Computed values

Crystal	Space group	Case	Functional	Theoretical density [g/cm3]	Average distance from each atom to its closest neighbor [Å]	a-axis lattice constant [Å]	Unit-cell edge length b [Å]	c [Å]	∠(a, c) of the conventional cell [degrees]
SnGe2O6	#5	C2-ordered, unlike-pair fraction 33%	r2SCAN meta-GGA	4.569	1.793	8.774	5.015	11.89	90.17